SrAl2Si2 (P-3m1) was studied in PET-MAD-S 1.6 (machine-learned potential), where its atomic volume equals 22.7 A^3/atom.